First-principles data

Sc4Zn3In (R-3m) was studied in r²SCAN, where its ΔE$_{f}$ equals -0.44 eV/atom.

ordered In$_{0.25}$Al$_{0.75}$P (P$\bar{4}$3m) was studied in r²SCAN, where its ΔE$_{f}$ equals -0.64 eV/atom.

Within HSE, AgAl$_{3}$As$_{2}$Te$_{2}$ (P$\bar{4}$m2) is found to have a ΔE$_{f}$ of -0.53 eV/atom.

Within r²SCAN, CaSnO$_{3}$ (calcium tin oxide) (Pnma) is found to have a ΔE$_{f}$ of -2.50 eV/atom.

intermetallic WMo$_{2}$ (Fmmm) was studied in r²SCAN, where its ΔE$_{f}$ equals 0.00 eV/atom.

intermetallic BaAg (Pnma) was studied in r2SCAN+rVV10, where its ΔE$_{f}$ equals -0.24 eV/atom.

Gd$_{3}$FeO$_{6}$ (gadolinium iron oxide) (Cmc2$_{1}$) was studied in r²SCAN, where its ΔE$_{f}$ equals -3.25 eV/atom.

intermetallic MgHfPt$_{2}$ (Fm$\bar{3}$m) was studied in r²SCAN, where its ΔE$_{f}$ equals -1.06 eV/atom.

Within HSEsol, BaZn2O3 (Immm) is found to have a ΔE$_{f}$ of -1.97 eV/atom.

ordered Mg$_{0.8}$Zn$_{0.2}$S (R3m) was studied in r2SCAN+rVV10, where its ΔE$_{f}$ equals -1.50 eV/atom.

Within r2SCAN+U, Y$_{2}$VO$_{5}$ (yttrium vanadium oxide) (C2/c) is found to have a ΔE$_{f}$ of -3.40 eV/atom.

Within r2SCAN+U, CaFe3O5 (Cmcm) is found to have a ΔE$_{f}$ of -2.03 eV/atom.

Within r²SCAN, Pd4AuCd (C2/m) is found to have a ΔE$_{f}$ of -0.24 eV/atom.

Within r²SCAN, LuYO$_{2}$(O$_{2}$) (Cm) is found to have a ΔE$_{f}$ of -3.20 eV/atom.

Cd$_{2}$Ge$_{3}$O$_{8}$ (C2/m) was studied in r²SCAN, where its ΔE$_{f}$ equals -1.69 eV/atom.

B2 PdBe (Pm$\bar{3}$m) was studied in r²SCAN, where its ΔE$_{f}$ equals -0.58 eV/atom.